Simulation summary

With r²SCAN molecular dynamics, we obtain for one impact of a neutral 25 eV Ar atom on low-quartz SiO2(0001) with 2.8 HF per nm² in addition to 9.7 geminal silanols per nm² (incident along the normal, on a line that passes 1.49 Å from H 2.4 Å above the top and 1.65 Å from O 1.6 Å above the top, slab at 0 K, depths below the host's highest atom, negative above it) (remark: the total energy wasn't well conserved; one trajectory, not a mean) a rise in potential energy 38.4 fs into the simulation of 9.17 eV, a rise in potential energy 39.9 fs into the simulation of 9.71 eV, a rise in potential energy 81.2 fs into the simulation of 15.17 eV, a rise in potential energy 158.7 fs into the simulation of 12.98 eV, a rise in potential energy 250.9 fs into the simulation of 9.11 eV and a rise in potential energy 304.8 fs into the simulation of 8.73 eV.